paraelectric K₂SeO₄ | DFT-r2SCAN | electron DOS effective mass 0.59 mₑ | effective DOS N_c (T = 300 K) 1.1e+19 cm⁻³ | energy difference between the first and second conduction bands 0.84 eV | hole effective mass m_h* 7.7 mₑ | hole DOS mass m_dh 6.9 mₑ | N_V (300 K) 4.5e+20 cm⁻³
AlFeMgO₄ [P4₁22] | r²SCAN+U | electron DOS effective mass 19 mₑ | effective DOS N_c (T = 300 K) 2.1e+21 cm⁻³ | ΔE to next CB (same spin) 0.00 eV | hole effective mass m_h* 2.4 mₑ | hole DOS mass m_dh 6.3 mₑ | N_V (300 K) 3.9e+20 cm⁻³
Ag₃SbS₄ [Pmn2₁] | DFT-r2SCAN | electron DOS effective mass 0.13 mₑ | effective DOS N_c (T = 300 K) 1.2e+18 cm⁻³ | energy difference between the first and second conduction bands 0.75 eV | hole effective mass m_h* 0.97 mₑ | hole DOS mass m_dh 1.2 mₑ | N_V (300 K) 3.3e+19 cm⁻³
elpasolite-type AgKCs₂F₆ | DFT-r2SCAN | electron DOS effective mass 25 mₑ | effective DOS N_c (T = 300 K) 3.1e+21 cm⁻³ | ΔE to next CB (same spin) 0.00 eV | hole DOS mass m_dh 36 mₑ | N_V (300 K) 5.3e+21 cm⁻³ | splitting between the top valence band and the next same-spin band 0.00 eV
YAs3S6 [P21/m] | r²SCAN+rVV10 | electron DOS effective mass 1.3 mₑ | effective DOS N_c (T = 300 K) 3.7e+19 cm⁻³ | energy difference between the first and second conduction bands 0.02 eV | hole effective mass m_h* 1.7 mₑ | hole DOS mass m_dh 2.7 mₑ | N_V (300 K) 1.1e+20 cm⁻³
Zn₃Tl₄F₁₀ [I4/mmm] | DFT-r2SCAN | electron DOS effective mass 1.9 mₑ | effective DOS N_c (T = 300 K) 6.6e+19 cm⁻³ | energy difference between the first and second conduction bands 0.02 eV | hole effective mass m_h* 2.1 mₑ | hole DOS mass m_dh 4.4 mₑ | N_V (300 K) 2.3e+20 cm⁻³
Al₂Mg₂Po₅ [P3̄m1] | r²SCAN+rVV10 | electron DOS effective mass 0.064 mₑ | effective DOS N_c (T = 300 K) 4e+17 cm⁻³ | energy difference between the first and second conduction bands 0.83 eV | hole effective mass m_h* 0.91 mₑ | hole DOS mass m_dh 4.1 mₑ | N_V (300 K) 2.1e+20 cm⁻³
C₃₀H₁₈N₄ [P1̄] | r²SCAN+rVV10 | electron DOS effective mass 4.8 mₑ | effective DOS N_c (T = 300 K) 2.6e+20 cm⁻³ | energy difference between the first and second conduction bands 1.87 eV | hole effective mass m_h* 41 mₑ | hole DOS mass m_dh 17 mₑ | N_V (300 K) 1.8e+21 cm⁻³
Na3Ce2PuTe6 [C2/m] | r²SCAN+rVV10 | electron DOS effective mass 7.4 mₑ | effective DOS N_c (T = 300 K) 5e+20 cm⁻³ | ΔE to next CB (same spin) 0.00 eV | absolute energy difference between the majority- and minority-spin conduction band edges 0.72 eV | hole effective mass m_h* 48 mₑ | hole DOS mass m_dh 15 mₑ
C13H10ClNO [P-1] | r²SCAN+rVV10 | electron DOS effective mass 7.1 mₑ | effective DOS N_c (T = 300 K) 4.7e+20 cm⁻³ | energy difference between the first and second conduction bands 0.01 eV | hole effective mass m_h* 8.1 mₑ | hole DOS mass m_dh 9.8 mₑ | N_V (300 K) 7.7e+20 cm⁻³
CsMoO₆I [Pna2₁] | DFT-r2SCAN | electron DOS effective mass 4.7 mₑ | effective DOS N_c (T = 300 K) 2.6e+20 cm⁻³ | energy difference between the first and second conduction bands 0.00 eV | hole effective mass m_h* 3.3 mₑ | hole DOS mass m_dh 4.1 mₑ | N_V (300 K) 2.1e+20 cm⁻³
LiPTeO₅ [P1̄] | DFT-r2SCAN | electron DOS effective mass 3.5 mₑ | effective DOS N_c (T = 300 K) 1.6e+20 cm⁻³ | energy difference between the first and second conduction bands 0.36 eV | hole effective mass m_h* 1.8 mₑ | hole DOS mass m_dh 2.2 mₑ | N_V (300 K) 8.2e+19 cm⁻³